Compound & Case & Theory & Remark & Bader charge of Ru (ground state) [e] & Bader charge of Ru (with the core hole, counting its charge) [e] & Range of the initial-state Ru 3d5/2 shifts over the like atoms (highest less lowest) [eV] \\
\hline
Ru(0001)-(2×2) with 0.25 ML of O in hcp sites & surface Ru atom (bonded to 9 Ru, and to Cl of the adsorbate; 1.2 Å below the adsorbate-free surface's top heavy atom; one of 5 alike) beside reacted TiCl4 (split into Cl3Ti (on O and Ru) and Cl (on Ru)), θ = 0.99 nm⁻² & r2SCAN on r2SCAN+rVV10 geometries & other products may be lower & 0.12 & -0.18 & 0.24 \\